Crystal, Case, Functional, Result
the reactant complex of the gas-phase reaction HfCp2Cl2 + Si(NH2)4 → Hf(NHSi(NH2)3)CpCl2 + CpH, singlet; second reactant: a molecular model of an amino group; surface modeled: silicon nitride, ωB97X-D3(BJ), Hf-C distance (bond that the reaction breaks) 2.49 Å; Hf-C Mayer bond order (bond that the reaction breaks) 1.89; H-N distance (bond that the reaction breaks) 1.02 Å; H-N Mayer bond order (bond that the reaction breaks) 0.88; Hf-N distance (bond that the reaction forms) 2.38 Å; Hf-N Mayer bond order (bond that the reaction forms) 0.51
reactant complex of the gas-phase reaction HfCpCl3 + B(OH)(OSiH3)2 → Hf(OB(OSiH3)2)Cl3 + CpH, singlet; second reactant: a molecular model of boron's hydroxyl; surface modeled: silica, ωB97X-D3(BJ), Hf-C distance (bond that the reaction breaks) 2.46 Å; Hf-C Mayer bond order (bond that the reaction breaks) 1.91; H-O distance (bond that the reaction breaks) 0.97 Å; H-O Mayer bond order (bond that the reaction breaks) 0.86; Hf-O distance (bond that the reaction forms) 2.37 Å; Hf-O Mayer bond order (bond that the reaction forms) 0.31